DFT results

Calculations on Bi5SbSe4Te5 (P3m1) with MACE-MPA-0+D3(BJ) (machine-learned potential) yield a bulk modulus of 37 GPa. With rigid-ion Morse (force field), we obtain for ordered Mg0.25Zn0.75O (#215) a bulk modulus of 143 GPa. Calculations on MnCoPdNi (#25) with PBEsol yield a bulk modulus of 188 GPa. With BLYP+D3, we obtain for SrInAs (#156) a bulk modulus of 35 GPa. Calculations on MgZr2O5 (#63) with rigid-ion Morse (force field) yield a bulk modulus of 162 GPa. With PET-OMAD-S+D3(BJ) (machine-learned potential), we obtain for Mg4AsCl5 (#189) a bulk modulus of 39 GPa. Calculations on ScGaAl2N4 (Pmm2) with PBEsol yield a bulk modulus of 234 GPa. With PBEsol, we obtain for ZnCdV2O7 (#5) a bulk modulus of 102 GPa. With SevenNet-0 (machine-learned potential), we obtain for ZnSc2N2F2 (#216) a bulk modulus of 107 GPa. Calculations on Ba8HfZrO12 (R-3) with SevenNet-0 (machine-learned potential) yield a bulk modulus of 76 GPa. With PET-OMat-S (machine-learned potential), we obtain for Al2CS (#160) a bulk modulus of 94 GPa. Measurements on Cd0.5Mn0.5Te (alloy, zincblende, F-43m) find a bulk modulus of 40 GPa (ultrasonic). With MACE-MPA-0 (machine-learned potential), we obtain for CdMnTe2 (P-3m1) a bulk modulus of 48 GPa. Calculations on ordered Hf0.5Zr0.5S2 (#2) with PBE+D3(BJ) yield a bulk modulus of 39 GPa. With PET-OMat-S+D3(BJ) (machine-learned potential), we obtain for PTeAsSe2 (#8) a bulk modulus of 35 GPa. Calculations on GeBiTe2 (P2/m) with PET-MAD-S 1.6 (machine-learned potential) yield a bulk modulus of 49 GPa. With SevenNet-0 (machine-learned potential), we obtain for Sc7InN8 (C2/m) a bulk modulus of 189 GPa. With PBE, we obtain for Hf2RuNi (#225) a bulk modulus of 172 GPa. Calculations on Fe2CoNi (#123) with EAM (force field) yield a bulk modulus of 141 GPa. Calculations on Ga3PAsSb (Imm2) with PBE yield a bulk modulus of 57 GPa. With PET-OMat-S (machine-learned potential), we obtain for TiCo6Si5Ge (#187) a bulk modulus of 199 GPa. With PBE, we obtain for NbNiAl2 (#119) a bulk modulus of 141 GPa. With PBE, we obtain for L10 PdAu a bulk modulus of 159 GPa. With MACE-MPA-0 (machine-learned potential), we obtain for SnSi7 (P-43m) a bulk modulus of 81 GPa. Calculations on LaCu3Ni2 (#65) with PET-OMat-S (machine-learned potential) yield a bulk modulus of 116 GPa. Calculations on BaSrHfTiO6 (Pmm2) with PBE yield a bulk modulus of 134 GPa. Calculations on ordered K2Se0.25S0.75 (#221) with PBE yield a bulk modulus of 18 GPa. Calculations on InAl6P5As2 (#44) with GFN1-xTB (tight binding) yield a bulk modulus of 68 GPa. Calculations on Hf2ZrS2Se4 (Cm) with SevenNet-0+D3(BJ) (machine-learned potential) yield a bulk modulus of 37 GPa. With PBE+SOC, we obtain for ordered CuBr0.25Cl0.75 (#215) a bulk modulus of 47 GPa. In the lab, InAs (F-43m) shows a bulk modulus of 57.9 GPa (zincblende). Calculations on zinc-blende indium(III) arsenide with PBEsol yield a bulk modulus of 56 GPa. With PET-OMat-S (machine-learned potential), we obtain for AlInGa6P2As6 (Cm) a bulk modulus of 61 GPa. Calculations on ordered Ta0.5Nb0.5Te4 (#89) with PBEsol yield a bulk modulus of 40 GPa.